Computed values

When a cubic AlN(110) slab (F-43m) (7.7 Å thick film) is calculated with GGA-PBEsol, the specific surface energy is 2.4 J m⁻².
We ran RPBE on an orthorhombic MgSrO2(001) slab (Pnma) (17.1 Å thick film) and found that its electron affinity (EA) is 2.6 eV.
When a Ge(001) slab (H-passivated thin film, t = 8.5 Å) is calculated with DFT-LDA, the computed band gap Eg is 1.2 eV.
We ran AM05 on a trigonal CdAs2O6(11-20) slab (P-31m) (4.9 Å thick film) and found that its IP is 7.4 eV.